First-principles data

With r2SCAN on HSE06 geometries, we obtain for a complex of an O monovacancy and an O monovacancy in monoclinic gallium(III) oxide (charge +1, spin 1/2, on the O site with 3 Ga at a mean 1.91 Å and the O site with 3 Ga at a mean 1.87 Å, about C1 symmetry, nucleus: Ga with 4 O at 1.83 to 1.91 Å, 5.79 Å from the atom with the most spin) (remark: this charge is never the stable one) a ⁶⁹Ga quadrupole coupling constant of 22.1 MHz and a Voronoi spin population of the atom of 0.005 electrons.

Calculations on a Si atom (bonded to 4 O at 1.59 to 1.68 Å; 2.3 Å from the defect's centre; 2.5 Å into the amorphous SiO2 from the interface) at interstitial H (charge +1; 2.8 Å into the amorphous SiO2 from the interface) in a stack of SiO2 on InGaZnO4 (both amorphous, model 2) with HSE06 ΔSCF (remark: atoms' shifts narrowly missed their lab check; one small model of the interface; the frozen core made Si's shifts 12% too large in test molecules) yield a Si 2p chemical shift relative to the same atom in the absence of the defect of 1.55 eV.